DFT results

Compound  Symmetry  System  measured  Method  Remark  Result
Pb3GeSe4  Pm  P1 order  -  hybrid DFT (HSE06)  -  calculated band-gap energy 0.62 eV
Cs$_2$IrF$_6$ (cesium hexafluoroiridate(IV))  Fm$\bar{3}$m, no. 225  -  -  DFT (PBEsol)  -  mean density of states in a window of roughly ±0.2 eV centred on E$_F$ 0.908 states/eV per atom; degree of spin polarisation around E$_F$ -99.53 %; max. atomic spin moment m$_s$ 0.489 μ_B
Nb$_2$MoGa$_2$  P4/mbm, no. 127  -  -  DFT (r2SCAN)  -  theoretical density 8.669 g/cm³; nearest-neighbor distance averaged over all atoms 2.544 angstrom; unit-cell parameter a 6.761 angstrom; unit-cell edge length c 3.530 angstrom; Nb-site bond length averaged over the 6 nearest neighbours 2.675 angstrom
CaV2O6  P-31m  -  CaV2O6 (C2/m): formation enthalpy = -2329.3 kJ/mol (single crystal, 298 K)  TM  -  formation enthalpy -2.57 eV per atom
ZnMn$_2$SnO$_6$  R3, no. 146  FM ordering  -  PBEsol+U  -  magnetization M 0.80 Bohr magnetons per atom
NiSeTe  P213  at 5 GPa  -  LDA+U  -  average volume per atom 16.9 A^3/atom
In$_2$Ga$_3$N$_5$  Cm, no. 8  -  -  PET-OMat-S (machine-learned potential)  -  G$_{VRH}$ 80.15 GPa; Hill-averaged Young's modulus 202.7 GPa; ν (Hill average) 0.264; calculated Vickers hardness (empirical relation) 12.10 GPa; longitudinal wave velocity of the polycrystalline aggregate 6.291 km s⁻¹; transverse acoustic velocity v$_T$ in polycrystalline form 3.561 km s⁻¹
RhNiPt$_2$Al$_4$  Imm2, no. 44  lattice fixed to that of RhNiCu$_2$Al$_4$  -  DFT (PBEsol)  -  mean density of states in a window of roughly ±0.4 eV centred on E$_F$ 0.406 states/eV per atom
LaP  Fm-3m  on the lattice of AmP  -  DFT (LDA)  without LO-TO splitting  highest Γ-point phonon frequency 254 1/cm
La$_5$Cd$_2$Sn  I4/mcm, no. 140  -3.6% (001) biaxial strain  -  mBEEF  -  mean density of states in a window of roughly ±0.4 eV centred on E$_F$ 1.317 states/eV per atom
Hf3Te2Se  R32  -  -  DFT (LDA)  -  average volume per atom 20.9 A^3/atom
La3TaS7  Cmcm  -  -  DFT (r2SCAN)  -  average volume per atom 24.3 A^3/atom